Calculated properties

Compound & Symmetry & Case & Theory & Remark & Vacancy–solute binding energy, positive for attraction [eV] \\
\hline
cubic AlIr & Pm$\bar{3}$m & vacancy-assisted Ni migration, on Ir's site, paired with a vacancy of Ir & PBEsol on r²SCAN geometries & not checked against measurements; may not be converged with the cell's size & -0.16 \\
hexagonal NNb & P$\bar{6}$m2 & vacancy-assisted Na migration, on Nb's site, paired with a vacancy of Nb & RPBE on r²SCAN geometries & not checked against measurements; a structure wasn't relaxed in its final electronic state & 0.66 \\
orthorhombic Ni$_{2}$Si & Pnma & vacancy-assisted Cu migration, on Ni's site, paired with a vacancy of Ni, axes b < a < c & RPBE on r²SCAN geometries & not checked against measurements & 0.08 \\
cubic AlOs & Pm$\bar{3}$m & vacancy-assisted Ca migration, on Al's site, paired with a vacancy of Al & r²SCAN & not checked against measurements; in the lowest pair an atom of Os has filled the Al vacancy and left its own site empty & 0.83 \\
hexagonal B$_{2}$Zr & P6/mmm & vacancy-assisted In migration, on Zr's site, paired with a vacancy of Zr & PBEsol on r²SCAN geometries & not checked against measurements; may not be converged with the cell's size & 0.14 \\
cubic CZr & Fm$\bar{3}$m & vacancy-assisted Nb migration, on Zr's site, paired with a vacancy of Zr & PBEsol on r²SCAN geometries & not checked against measurements & 0.22 \\
MoC & P-6m2 & Sn migration by the vacancy mechanism, on C's site, paired with a vacancy of C & r²SCAN & not checked against measurements & 0.39 \\
trigonal Al$_{3}$Ni$_{2}$ & P$\bar{3}$m1 & vacancy-assisted La migration, on Al's site, paired with a vacancy of Al & optB86b-vdW on r²SCAN geometries & not checked against measurements; the host rearranges differently round the pair and the lone vacancy & 2.95 \\